Crystal; Case; Functional; Remark; Segregation energy from the same sort of site in bulk Al3Sc (negative if bound) (most stable site) [eV]
substitutional Cl on the Al sublattice at the Σ3 (112)[1-10] symmetric tilt boundary in L12 Al3Sc; with 0.61 solute atoms per square nanometre; PBEsol; not checked against measurements; -1.27